DFT results

Task: estimate the GGA-PBEsol result for a neutral H interstitial in HfZr2S6 (space group P-3m1) (36-atom cell).
Answer: largest shift of a host atom 0.389 Å

Q: What does GGA-PBE give for neutral v_O (site 1 of 4) in Lu2TaNbO8 (lutetium tantalum niobium oxide) (space group P2, #3) (supercell size: 24 atoms)?
A: The largest shift of a host atom is 0.107 Å.